Task: estimate the r2SCAN+rVV10 result for C12H9Br2O4P (space group Pc).
Answer: H–O nearest-neighbor distance 1.07 Å, C–H nearest-neighbor distance 1.08 Å, C–C nearest-neighbor distance 1.39 Å, C–O nearest-neighbor distance 1.39 Å, P–O nearest-neighbor distance 1.48 Å and C–Br nearest-neighbor distance 1.89 Å

Q: What does DFT-r2SCAN give for CuF2 (space group Pbca, no. 61)?
A: The energy offset ΔE to the next same-spin valence band is 0.00 eV.